Calculated properties

PBEsol gives substitutional Ga on the Ge site (GaGe) in Cu2CoGeS4 (I-42m, No. 121) (1/4 substitution) (remark: not the ground state) a density of states within about 0.4 eV of the Fermi energy of 0.480 states/eV per atom, a spin polarization P close to the Fermi level of -32.59 %, a total magnetization of the cell of 10.99 μ_B and a maximum atom-resolved spin moment of 1.911 μ_B.

r2SCAN gives a neutral Mo-on-Se antisite (MoSe) (next to 2 Mo and 1 Nb) in NbMoS2Se2 (P-1, No. 2) (24-atom host supercell) a density of states within about 0.4 eV of the Fermi energy of 0.380 states/eV per atom.

PBEsol gives Au substituting for Ag (site 2 of 3) in Co5Ag3 (P3m1) (16.7% Au) a density of states within about 0.4 eV of the Fermi energy of 0.932 states/eV per atom, a spin polarization P close to the Fermi level of -64.93 %, a total magnetization of the cell of 16.84 μ_B and a maximum atom-resolved spin moment of 1.774 μ_B.

LDA predicts that a neutral Nb vacancy in Nb2CP (P63/mmc) (32-atom cell) has a density of states within about 0.4 eV of the Fermi energy of 0.286 states/eV per atom.

LDA gives Y2Ni4GaGe3 (P-4m2, No. 115) a density of states within about 0.4 eV of the Fermi energy of 0.610 states/eV per atom.

LDA predicts that MgCu2SbS4 (I-42m, No. 121) has a density of states within about 0.4 eV of the Fermi energy of 0.323 states/eV per atom.

HSE03 predicts that neutral interstitial C (C_{i}) in D019 Co3Pt (24-atom host supercell) (remark: doubtful: the cells may be in different spin or electronic states, so their differences needn't come from the stated change) has a density of states within about 0.4 eV of the Fermi energy of 0.289 states/eV per atom, a spin polarization P close to the Fermi level of -18.16 %, a total magnetization of the cell of 38.07 μ_B and a maximum atom-resolved spin moment of 2.207 μ_B.

r2SCAN predicts that La5PbSiO12 (C2, No. 5) has a density of states within about 0.4 eV of the Fermi energy of 0.593 states/eV per atom, an arithmetic mean of the Voigt and Reuss shear moduli of 51.05 GPa, a Young's modulus (Voigt–Reuss–Hill average) of 135.6 GPa, a maximum zone-centre vibrational frequency of the computational cell of 619.6 cm^-1, a νH of 0.328 and a polycrystalline longitudinal sound velocity of 5.602 km s⁻¹.

r2SCAN+SOC predicts that ScGaAl (P-6m2, No. 187) has a density of states within about 0.4 eV of the Fermi energy of 0.343 states/eV per atom.

r2SCAN+D3(BJ)-ATM gives Ti6CN2O3 (C2/m, No. 12) a density of states within about 0.4 eV of the Fermi energy of 0.399 states/eV per atom.

r2SCAN gives YNi2In (P63/mmc) a density of states within about 0.4 eV of the Fermi energy of 0.647 states/eV per atom.

LDA gives PtPdNi2Si3Ge (Pm, No. 6) a density of states within about 0.4 eV of the Fermi energy of 0.311 states/eV per atom.

LDA predicts that K8Na3Tl13 (R-3m, No. 166) (remark: doubtful: the average over energy may be far from the value at the Fermi level itself, and can even change the other way) has a density of states within about 0.4 eV of the Fermi energy of 0.463 states/eV per atom.

MS0 gives a neutral Ir-on-In antisite (IrIn) in Ba3Ir4In4 (I-42m, No. 121) (33-atom host supercell) a density of states within about 0.4 eV of the Fermi energy of 0.656 states/eV per atom.

HSE06 predicts that Ti6PtSn2 (P-62m) has a density of states within about 0.4 eV of the Fermi energy of 0.686 states/eV per atom.

r2SCAN gives W substituting for V in V3Co (Pm-3n) (1 in 24) a density of states within about 0.4 eV of the Fermi energy of 0.998 states/eV per atom.

r2SCAN predicts that Co4Ni3Ag (P-4m2, No. 115) has a density of states within about 0.4 eV of the Fermi energy of 0.933 states/eV per atom, a spin polarization P close to the Fermi level of -70.27 % and a maximum atom-resolved spin moment of 1.988 μ_B.

r2SCAN+SOC predicts that substitutional Mg on the Ti site (MgTi) (8-fold site) in Ti5NiSb3 (P63/mcm, No. 193) (1/20 substitution) has a density of states within about 0.4 eV of the Fermi energy of 0.697 states/eV per atom.

PBEsol gives Y2RuIr3Ga4 (P-4m2, No. 115) a density of states within about 0.4 eV of the Fermi energy of 0.554 states/eV per atom.

r2SCAN+SOC gives Ti3NbGe8 (C222, No. 21) a density of states within about 0.4 eV of the Fermi energy of 0.306 states/eV per atom.

HSE06 gives Pt2Pd4B (Fddd) a density of states within about 0.4 eV of the Fermi energy of 0.611 states/eV per atom.

PBEsol gives substitutional Fe on the Rh site (Fe_{Rh}) (next to 7 Mg, 6 Rh and 1 V) in Mg3VRh4 (R-3m, No. 166) (1/16 substitution) a density of states within about 0.4 eV of the Fermi energy of 0.498 states/eV per atom.

SOGGA11 gives Ru5Pt3 (C2/m, No. 12) a density of states within about 0.4 eV of the Fermi energy of 1.156 states/eV per atom.

mBEEF predicts that NiPtAl (Pnma, No. 62) has a density of states within about 0.4 eV of the Fermi energy of 0.479 states/eV per atom and an energy of mixing ΔE_mix (reference states: Pt2Al and Ni2Al, both in space group Pnma) of -46.46 meV atom⁻¹.